Simulation summary

r2SCAN+D4 predicts that AlO(OH) in Pmn21 has an elastic stiffness coefficient c33 of 374 GPa, an elastic stiffness coefficient c44 of 178 GPa and an elastic stiffness coefficient c66 of 135 GPa.
HSE06 predicts that CrAs in #62 has an elastic stiffness coefficient c33 of 144 GPa, an elastic stiffness coefficient c44 of 96.7 GPa and an elastic stiffness coefficient c66 of 53.3 GPa.
BEEF-vdW predicts that wolframite-type NbInO4 has an elastic stiffness coefficient c33 of 259 GPa, an elastic stiffness coefficient c44 of 63.0 GPa and an elastic stiffness coefficient c66 of 40.8 GPa.
r2SCANh gives C15 Mo2Zr in #227 an elastic stiffness coefficient c33 of 277 GPa, an elastic stiffness coefficient c44 of 72.2 GPa and an elastic stiffness coefficient c66 of 72.2 GPa.
r2SCAN+D3 predicts that CoP in #62 has an elastic stiffness coefficient c33 of 343 GPa, an elastic stiffness coefficient c44 of 114 GPa and an elastic stiffness coefficient c66 of 130 GPa.
vdW-DF3-opt2 gives paraelectric SbSI an elastic stiffness coefficient c33 of 33.6 GPa, an elastic stiffness coefficient c44 of 23.7 GPa and an elastic stiffness coefficient c66 of 10.0 GPa.
revPBE+D3 gives rock-salt YbSe an elastic stiffness coefficient c33 of 168 GPa, an elastic stiffness coefficient c44 of 29.4 GPa and an elastic stiffness coefficient c66 of 29.4 GPa.
r2SCANh gives orthorhombic FeGdO3 an elastic stiffness coefficient c33 of 311 GPa, an elastic stiffness coefficient c44 of 95.9 GPa and an elastic stiffness coefficient c66 of 120 GPa.